Simulation summary

Mg4Au2Sn in R-3m, (10-11) surface, 11.9 Å film by DFT (PBEsol) -> surface energy 0.87 J/m2
ordered In0.25Ga0.75Te0.75Se0.25 in P3m1, Bi substituting for Se (Bi_{Se}), 1 in 4 by r2SCAN+D3(BJ) (remark: doubtful) -> substitution energy 2.08 eV